DFT results

C on Si's site next to S on Si's site in diamond cubic Si (space group Fd-3m) (charge +1, spin 1/2, about C3v symmetry, nucleus: S with 3 Si at 2.30 to 2.31 Å, part of the defect, 3.21 Å from the atom with the most spin) was studied in HSE06 hybrid DFT (remark: sensitive to the k-mesh), where its C_Q(³³S) equals 23.9 MHz, its nuclear quadrupole coupling asymmetry η equals 0.00, its site spin magnetisation (Voronoi-cell integration) equals 0.020 electrons, its s-projected spin magnetization within the atom's PAW sphere equals 0.005 electrons and its local p-channel spin population (PAW-sphere projection) equals 0.008 electrons.